Simulation summary

CHNH$_{2}$(ads) → CHNH(ads) + H(ads) on the Ru(10$\bar{1}$1) surface by non-spin-polarized r2SCAN+rVV10//rev-vdW-DF2 (remark: the same calculation in rev-vdW-DF2 missed its lab check; these minima needn't be the lowest) -> forward activation energy from the local minimum immediately preceding the transition state 0.448 eV, reverse activation barrier from the local minimum immediately after the transition state 1.457 eV
tetragonal W$_{5}$Si$_{3}$ (I4/mcm), antisite W on the Si sublattice (W$_{Si}$), the 8h Si site by PBEsol + dilute-defect thermodynamics (remark: not checked against measurements) -> effective defect formation energy in the stoichiometric compound at low temperature 0.61 eV